| Crystal | Space group | Case | Method | Remark | Result |
|---|---|---|---|---|---|
| monoclinic LaZnAl | No. 12 | in the unit cell of LaNiAl | r2SCAN | doubtful: a control may not isolate what it is meant to, or may not be quite as described | density of states within about 0.2 eV of the Fermi level 0.368 states/eV per atom; Drude plasma energy (mean over directions) 3.259 eV; resistivity times mean free path, ρλ (mean over directions) 25.73 10⁻¹⁶ Ω m² |
| orthorhombic ordered In0.25Al0.75Sb | No. 25 | ε_[100] = +0.8%, uniaxial | PBEsol+D3 | - | volume 30.4 Å³/atom |
| triclinic NaAlP2Se3S3 | No. 1 | - | HSE06+D3 | - | volume 22.9 Å³/atom |
| trigonal Lu2SSeH2 | No. 164 | - | HSE06 | - | theoretical band gap 2.81 eV |